At the DFT (r2SCAN) level, Rh interstitial in a-SiBCN with 8% H (charge state +1, averaged over the lowest-energy site in each cell) (remark: this method missed its lab check; the glass is a bond-switching model; the guest binds to a flaw of the glass in some cells; charge or spin leaves the guest in some cells; an electronic state is unsure) shows a nearest-neighbour distance from Rh of 1.98 angstrom.